First-principles data

transition-state theory on rev-vdW-DF2//r2SCAN+rVV10 (no better than guessing on published processes) gives the initial uptake of MoCl5 after the inhibitor 1,3-diisopropylimidazol-2-ylidene (100 Pa; a full layer wherever it stays) on bare W(110) versus amorphous Si3N4 with 4.3 NH2 and 4.3 NH per nm² (precursor at 10 Pa) (remark: this method missed its lab check on sticking probabilities; first steps on ideal surfaces, not a film's selectivity; one patch of a glass that a learned potential made; the limits are for a further step that takes 1 s or no time; the slab has a lower form; this approach missed its lab check on selectivity; uptake on Si3N4 may be too high; uptake on W(110) may be too high) a lower limit of the common logarithm of the W(110)-to-Si3N4 uptake-rate ratio at 550 °C of 0.4 and a maximum log10 ratio of uptake rates, W(110) over Si3N4, at 550 °C (upper bound) of 1.4.